Q: What does rev-vdW-DF2 give for CH3OH on Cl-precovered Rh(111) (7.0 Cl/nm²) (1.01 nm² surface supercell)?
A: The nearest surface Rh distance from adsorbate O is 2.18 Å, the d_max(C-H) within the adsorbate is 1.10 Å, the d_C–O of the adsorbed species is 1.45 Å and the d_O–H of the adsorbed species is 1.00 Å.